DFT results

In2BiSb3Te2 (P1) by LDA (remark: doubtful: it includes the strain energy of another functional's geometry) => energy of mixing from InSb2Te and InBi2Te in the P-1 structure -5.304 meV/atom
InBiSbTe (P-1) by HSE06 (remark: doubtful: it includes the strain energy of another functional's geometry) => energy of mixing from InSb2Te and InBi2Te in the P-1 structure -6.324 meV/atom